formula; space group; case; functional; density of states N(E) averaged over approximately E_F ± 0.4 eV [states/eV per atom]
tetragonal La2Sc4Ge3O2; I4/mmm, tetragonal; selenium-for-oxygen substitution, site fraction 1/6; BEEF-vdW; 0.626